compound & space group & system & functional & remark & result & lab value \\
\hline
YNbO4 & I41/amd & - & PBEsol & - & density 4.737 g/cm³; mean distance to the nearest neighbour 1.912 Å; lattice constant a 7.221 Å; lattice constant c 6.609 Å; mean distance from Y to its 8 nearest neighbours 2.390 Å & YNbO4 (C2/c): density 5.52 g/cm³ \\
monoclinic TaMo$_3$ & C2/m & (100)-oriented surface, 7.9 Å film & HSE06 & - & calculated band gap 0.0 eV & - \\
orthorhombic scandium vanadate & Cmcm & - & WC & - & mean electron effective mass 1.05 electron masses & - \\
TaNb3V2C3 & P3m1 & neutral Nb-on-Ta antisite, 36-atom cell & r2SCAN & - & mean outward shift of the defect site's first shell of neighbours 0.010 Å; largest shift of a host atom 0.010 Å & - \\
orthorhombic Ru$_3$CuAl$_8$ & Immm & (010)-oriented surface, 12.5 Å film & HSE06 & doubtful & work function 3.3 eV & - \\
tetragonal CrCuAl$_2$ & P4/mmm & neutral Al$_{Cr}$, 32-atom cell, from the pure elements & r2SCAN & - & formation energy 1.0 eV & - \\
rhombohedral ScIr$_2$Ga$_4$ & R$\bar{3}$m & (0001)-oriented surface, 13.8 Å film & vdW-DF-cx & - & work function 4.1 eV & - \\
tetragonal Sr$_2$TaO$_4$ & I4/mmm & (100)-oriented surface, 8.0 Å film & HSE06 & doubtful: it includes the strain energy of another functional's geometry & surface energy 0.8 J/m² & - \\
orthorhombic AtBr$_2$Cl & Cmc2$_1$ & - & optB88-vdW & doubtful & mean electron effective mass 0.61 electron masses & - \\
rhombohedral Ti$_3$AgTe$_6$ & R$\bar{3}$ & (11$\bar{2}$0)-oriented surface, 13.1 Å film & PET-OMAD-S (machine-learned potential) & - & surface energy 0.5 J/m² & - \\
monoclinic Zr$_3$Ta$_4$C$_7$ & C2/m & Hf$_{Zr}$ (site 1 of 2), 1 in 9 & r2SCAN & - & lattice constant a 5.582 Å; lattice constant b 3.222 Å; lattice constant c 18.53 Å; mean distance from the doped site to its 6 nearest neighbours 2.310 Å; change in volume per atom -0.202 % & - \\
monoclinic LiTlCl$_4$ & C2/m & two-dimensional structure, 3 layers & HSE06+D3 & - & calculated smallest direct gap 3.502 eV & - \\